Compound & Theory & d(C_ads–Ru_surf), shortest [Å] & d(O_ads–Ru_surf), shortest [Å] & Largest C-C bond length inside the adsorbate [Å] & Adsorbate C–O bond length [Å] \\
\hline
CHC(C)C(CH$_{3}$)CO/Ru(10-15) adsorption system & rev-vdW-DF2 & 1.98 & 2.10 & 1.50 & 1.29 \\